We ran PBE on cubic Sc2O3 (Ia-3) (+1.12% shear strain between [001] and [110]) and found that its energy relative to the unstrained cell is 0.393 meV/atom and its shear stress is 0.944 GPa.